First-principles data

| formula | symmetry | case | theory | remark | result |
|---|---|---|---|---|---|
| LiMgPdHg | F-43m | (110) surface, 6.9 Å film | GGA-PBE | - | near-Fermi-level density of states (DOS, window half-width ≈ 0.2 eV) 0.503 states/eV per atom |
| Ti₂TaW₃ | P3m1 | (11-20) slab, slab thickness = 9.0 Å | r2SCAN meta-GGA | - | near-Fermi-level density of states (DOS, window half-width ≈ 0.2 eV) 1.133 states/eV per atom |
| RhPt | P4/mmm | (110) slab, slab thickness = 5.8 Å | GGA-PBEsol | - | near-Fermi-level density of states (DOS, window half-width ≈ 0.2 eV) 1.841 states/eV per atom |
| MnGe | P2₁3 | (001) slab, slab thickness = 7.1 Å | DFT-LDA | - | near-Fermi-level density of states (DOS, window half-width ≈ 0.2 eV) 0.860 states/eV per atom; DOS spin polarization near EF -0.19 %; highest spin magnetic moment among all atomic sites 2.851 μB |
| NbSnS4 | P2/m | sheet, 4 layers | PBE+D3(BJ) | - | near-Fermi-level density of states (DOS, window half-width ≈ 0.2 eV) 0.434 states/eV per atom |
| ZrTiSe2Te2 | Pm | sheet, 3 layers | r2SCAN meta-GGA | doubtful | near-Fermi-level density of states (DOS, window half-width ≈ 0.2 eV) 0.245 states/eV per atom |
| arsenopyrite-type CoSb₂ | - | (001) slab, slab thickness = 5.8 Å | GGA-PBEsol | - | near-Fermi-level density of states (DOS, window half-width ≈ 0.2 eV) 0.619 states/eV per atom |
| PdAu | - | (11-20)-oriented film, film thickness ~8 Å, {110}-oriented with respect to the parent cubic axes | DFT-LDA | - | near-Fermi-level density of states (DOS, window half-width ≈ 0.2 eV) 1.021 states/eV per atom |
| FeCoB₂ | Pmc2₁ | (010) slab, slab thickness = 3.9 Å | GGA-PBEsol | - | near-Fermi-level density of states (DOS, window half-width ≈ 0.2 eV) 0.950 states/eV per atom; DOS spin polarization near EF -75.28 %; highest spin magnetic moment among all atomic sites 2.581 μB |
| Fe₂PBr | P4mm | 2D sheet, layer count 1 | DFT-LDA | - | near-Fermi-level density of states (DOS, window half-width ≈ 0.2 eV) 0.554 states/eV per atom; DOS spin polarization near EF -8.53 %; highest spin magnetic moment among all atomic sites 2.560 μB |
| face-centered cubic Cd | - | - | GGA-PBE | - | near-Fermi-level density of states (DOS, window half-width ≈ 0.2 eV) 0.349 states/eV per atom; average Fermi velocity 14.96 10⁵ m/s |
| ordered Ta₀.₅Nb₀.₅ | - | (010)-oriented film, film thickness ~14 Å, {110}-oriented with respect to the parent cubic axes | GGA-PBEsol | - | near-Fermi-level density of states (DOS, window half-width ≈ 0.2 eV) 1.298 states/eV per atom |
| Mn3Sn | P63/mmc | - | r2SCAN meta-GGA | doubtful | near-Fermi-level density of states (DOS, window half-width ≈ 0.2 eV) 0.934 states/eV per atom; DOS spin polarization near EF -15.07 % |
| C49-TiSi₂ | - | (001) slab, slab thickness = 8.8 Å | revPBE | - | near-Fermi-level density of states (DOS, window half-width ≈ 0.2 eV) 0.334 states/eV per atom |
| NiSi | Pmmn | (010) slab, slab thickness = 6.6 Å | GGA-PBEsol | - | near-Fermi-level density of states (DOS, window half-width ≈ 0.2 eV) 0.358 states/eV per atom |
| Ni₄As₃Bi | Imm2 | (100) slab, slab thickness = 3.7 Å | GGA-PBEsol | - | near-Fermi-level density of states (DOS, window half-width ≈ 0.2 eV) 0.511 states/eV per atom |